DFT results

Compound  Space group  Case  Method  d_min(Ag–C), q = +1 [Å]  d_min(Ag–C), q = 0 [Å]  d_min(Ag–C), q = -1 [Å]
C  No. 227  Ag interstitial  hybrid DFT (HSE06)  1.76  1.81  1.80